{"formula": "Cl₂ on the TiN(111) surface with a full monolayer of O substituting for the next N layer", "case": "non-dissociative adsorption, θ = 1.08 nm⁻²", "xc": "r2SCAN+rVV10", "remark": "an idealized termination; at best metastable, as a reacted form is lower in r2SCAN+rVV10", "shortest nonbonded distance from adsorbate Cl to surface Ti [Å]": 3.82, "largest change in Cl-Cl bond length on adsorption [Å]": 0.000}
{"formula": "HCl on the clean TiO₂-terminated tetragonal SrTiO₃(001) surface", "case": "non-dissociative adsorption, θ = 0.83 nm⁻²", "xc": "r2SCAN+rVV10", "remark": "the real surface's reconstruction is left out; at best metastable, as a reacted form is lower in r2SCAN+rVV10", "shortest nonbonded distance from adsorbate Cl to surface Ti [Å]": 3.91, "largest change in Cl-H bond length on adsorption [Å]": 0.003}